DFT results

Task: estimate the PBEsol on r2SCAN geometries result for substitutional Rh on the Ta site in amorphous Cu50Ta50 (avg. over sites) (remark: the same calculation in r2SCAN missed its lab check; a learned potential made the glass; only 2 sites gave a value; sites were chosen for an easy hop of the host's atom).
Answer: activation energy of the vacancy hop relative to that of Ta itself (difference in barriers minus vacancy binding) 0.85 eV

Task: estimate the PBEsol on r2SCAN geometries result for Ru on Ta's site in amorphous Cu50Ta50 (mean over sites) (remark: the same calculation in r2SCAN missed its lab check; a learned potential made the glass; only 2 sites gave a value; sites were chosen for an easy hop of the host's atom).
Answer: activation energy of the vacancy hop relative to that of Ta itself (difference in barriers minus vacancy binding) 1.01 eV

Q: What does DFT (r2SCAN) give for Ru on Ta's site in amorphous Ir45Ta55 (mean over sites) (remark: this method missed its lab check; a learned potential made the glass; only 2 sites gave a value; sites were chosen for an easy hop of the host's atom)?
A: The activation energy of the vacancy hop relative to that of Ta itself (difference in barriers minus vacancy binding) is 1.05 eV.

Task: estimate the RPBE on r2SCAN geometries result for substitutional Al on the Ta site in amorphous Ru50Ta50 (avg. over sites) (remark: the same calculation in r2SCAN missed its lab check; a learned potential made the glass; only 1 site gave a value; sites were chosen for an easy hop of the host's atom).
Answer: activation energy of the vacancy hop relative to that of Ta itself (difference in barriers minus vacancy binding) -0.98 eV

Q: What does RPBE on r2SCAN geometries give for Pd on Ta's site in amorphous Ta4N5 (mean over sites) (remark: not checked against measurements; a learned potential made the glass; some hops differ from the host atom's; only 2 sites gave a value; sites were chosen for an easy hop of the host's atom)?
A: The activation energy of the vacancy hop relative to that of Ta itself (difference in barriers minus vacancy binding) is 0.47 eV.

Q: What does DFT (r2SCAN) give for Mo on Ta's site in amorphous Cu50Ta50 (mean over sites) (remark: this method missed its lab check; a learned potential made the glass; some hops don't start from their lowest state; only 2 sites gave a value; sites were chosen for an easy hop of the host's atom)?
A: The activation energy of the vacancy hop relative to that of Ta itself (difference in barriers minus vacancy binding) is 0.60 eV.

Q: What does RPBE on r2SCAN geometries give for substitutional Ga on the Ta site in amorphous Ta4N5 (avg. over sites) (remark: not checked against measurements; a learned potential made the glass; only 1 site gave a value; sites were chosen for an easy hop of the host's atom)?
A: The activation energy of the vacancy hop relative to that of Ta itself (difference in barriers minus vacancy binding) is -0.58 eV.

Task: estimate the DFT (r2SCAN) result for substitutional Zr on the Ta site in amorphous Ru50Ta50 (avg. over sites) (remark: this method missed its lab check; a learned potential made the glass; only 2 sites gave a value; sites were chosen for an easy hop of the host's atom).
Answer: activation energy of the vacancy hop relative to that of Ta itself (difference in barriers minus vacancy binding) -0.62 eV

Task: estimate the PBEsol on r2SCAN geometries result for Au on Ta's site in amorphous Ta4N5 (mean over sites) (remark: not checked against measurements; a learned potential made the glass; some hops differ from the host atom's; only 1 site gave a value; sites were chosen for an easy hop of the host's atom).
Answer: activation energy of the vacancy hop relative to that of Ta itself (difference in barriers minus vacancy binding) 0.83 eV

Q: What does PBEsol on r2SCAN geometries give for Ir on Ta's site in amorphous Ta50N32O18 (mean over sites) (remark: not checked against measurements; a learned potential made the glass; some hops end in hardly any well; some hops differ from the host atom's; other atoms move most in some hops; sites were chosen for an easy hop of the host's atom)?
A: The activation energy of the vacancy hop relative to that of Ta itself (difference in barriers minus vacancy binding) is 0.19 eV.

Task: estimate the RPBE on r2SCAN geometries result for substitutional Al on the Ta site in amorphous Ir45Ta55 (avg. over sites) (remark: the same calculation in r2SCAN missed its lab check; a learned potential made the glass; only 2 sites gave a value; sites were chosen for an easy hop of the host's atom).
Answer: activation energy of the vacancy hop relative to that of Ta itself (difference in barriers minus vacancy binding) -0.04 eV

Q: What does PBEsol on r2SCAN geometries give for substitutional Pt on the Ta site in amorphous Ta4N5 (avg. over sites) (remark: not checked against measurements; a learned potential made the glass; other atoms move most in some hops; some hops don't start from their lowest state; some hops differ from the host atom's; sites were chosen for an easy hop of the host's atom)?
A: The activation energy of the vacancy hop relative to that of Ta itself (difference in barriers minus vacancy binding) is 0.17 eV.